Simulation summary

Q: What does r²SCAN give for a neutral indium vacancy defect (12-fold site) in orthorhombic Sr2IrAuIn4 [Amm2] (32-atom simulation cell, with respect to the elemental phases)?
A: The ΔE_f is 1.75 eV.

Task: estimate the GGA-PBEsol result for the neutral scandium self-interstitial in triclinic Sc6C2PSe3 [P-1] (36-atom simulation cell, with respect to the elemental phases).
Answer: ΔE_f 3.88 eV

Task: estimate the r²SCAN+D3(BJ) result for a neutral As vacancy (site 1 of 2) in TaNb5As2P4 [Cm] (36-atom cell, from the pure elements).
Answer: ΔE_f 4.24 eV

Task: estimate the BEEF-vdW result for a neutral magnesium vacancy defect (site 1 of 2) in rhombohedral Mg2GeO4 [R-3] (42-atom simulation cell, with respect to the elemental phases) (remark: doubtful: it includes the strain energy of another functional's geometry).
Answer: ΔE_f 9.34 eV

Task: estimate the r²SCAN+SOC result for a neutral Mg-on-Hf antisite (site 1 of 2) in MgHf4S8 [C2/m] (26-atom cell, from the pure elements) (remark: doubtful: it includes the strain energy of another functional's geometry).
Answer: ΔE_f 0.57 eV

Q: What does DFT-LDA give for a neutral niobium antisite on the silver site in rhombohedral Nb3Mo3AgAl [R3] (32-atom simulation cell, with respect to the elemental phases) (remark: doubtful: it includes the strain energy of another functional's geometry)?
A: The ΔE_f is -1.21 eV.

Task: estimate the vdW-DF2 result for a neutral Y vacancy (site 1 of 3) in Y5ScSb6 [C2/m] (36-atom cell, from the pure elements) (remark: doubtful: it includes the strain energy of another functional's geometry).
Answer: ΔE_f 3.72 eV

Q: What does PET-OMat-S+D3(BJ) (machine-learned potential) give for a neutral Ta vacancy in ScTaO4 [P2/m] (24-atom cell, from the pure elements) (remark: doubtful: the cell, or its vacuum, may be too small for this result)?
A: The ΔE_f is 13.39 eV.

Q: What does GGA-PBEsol give for a neutral Co vacancy in RuCo2Ni [P4/mmm] (32-atom cell, from the pure elements)?
A: The ΔE_f is 1.80 eV.

Q: What does rev-vdW-DF2 give for a neutral Y-on-Pd antisite (site 3 of 4) in YTi2Pd9 [P4/mmm] (24-atom cell, from the pure elements) (remark: doubtful: it includes the strain energy of another functional's geometry)?
A: The ΔE_f is 1.86 eV.

Task: estimate the rVV10 result for a neutral As vacancy in YScAsSe [R3m] (28-atom cell, from the pure elements) (remark: doubtful: it includes the strain energy of another functional's geometry).
Answer: ΔE_f 3.53 eV

Task: estimate the GGA-PBEsol result for neutral interstitial hydrogen in tetragonal Cu2HgI4 [P-42m] (28-atom simulation cell, with respect to the elemental phases).
Answer: ΔE_f 1.06 eV